DFT results

| Formula | Symmetry | System | Theory | Result |
|---|---|---|---|---|
| rhombohedral Ca3MoO6 (calcium molybdenum oxide) | R-3, No. 148 | lithium interstitial defect | DFT-r2SCAN | interstitial lithium binding energy 0.90 eV; single-Li insertion potential 0.90 V; volume occupied by a single inserted Li atom 1.8 Å^3; change in total magnetic moment of the cell on adding one Li atom 1 Bohr magnetons |
| tetragonal AgCl2 (silver chloride) | P4_2/m, No. 84 | - | DFT-HSE06 | V/N 32.3 Å^3/atom |
| cubic HfCoH6 (hafnium cobalt hydride) | F-43m, No. 216 | - | DFT-r2SCAN | magnetic moment 0.00 μ_B/atom |
| Li2Y2Ag | P4/nmm | - | DFT-PBE | magnetic moment 0.05 μ_B/atom |
| monoclinic Cs3NiCoO5 (cesium nickel cobalt oxide) | P2_1/m, No. 11 | - | DFT-r2SCAN | theoretical density 4.32 g/cm³; cohesive energy 3.92 eV/atom; total density of states (TDOS) at EF 0.152 per eV per atom |
| cubic NaBa3N (sodium barium nitride) | Pm-3m, No. 221 | - | DFT-r2SCAN | theoretical density 3.90 g/cm³; energy above the convex hull of competing phases 146 meV/atom; cohesive energy 2.64 eV/atom; total density of states (TDOS) at EF 0.74 per eV per atom |
| orthorhombic Ca2AuIn intermetallic | Cmcm, No. 63 | - | DFT-r2SCAN | V/N 26.8 Å^3/atom |
| tetragonal ordered Ge0.5Si0.5F4 | I4_1/a, No. 88 | - | r2SCAN+D4 | magnetic moment 0.00 μ_B/atom |